DFT results

crystal; case; functional; shortest nonbonded Hf···F distance between adsorbate Hf and surface F [angstrom]; largest Δr(Hf–C) upon adsorption [angstrom]; largest Δr(C–N) upon adsorption [angstrom]
HfCp(NMe2)3 adsorbed on β-Si3N4(0001) with 6.0 F and 6.0 NH per nm²; molecular adsorption, coverage 0.67 nm⁻²; r2SCAN+rVV10; 3.67; -0.036; -0.012